DFT results

tetragonal TiTaGe₂ in P4mm, #99 was studied in DFT (PBEsol), where its intrinsic resistivity at 300 K equals 17.9 micro-ohm cm.
rhombohedral GeC in R-3m, #166 (+1% uniaxial strain along [1-100]) was studied in GFN1-xTB (tight binding), where its average electron effective mass equals 0.15 m_e.
Within Vashishta (force field), zinc-blende InP in F-43m, #216 (+3% uniaxial strain along [001]) is found to have a total energy per atom referenced to zero strain of 4.245 meV atom⁻¹ and an axial stress under uniaxial loading (tensile positive) of 1.635 GPa.
cubic CaS in Fm-3m, #225 (on the lattice of SrS) was studied in DFT (PBE), where its average electron effective mass equals 0.48 m_e.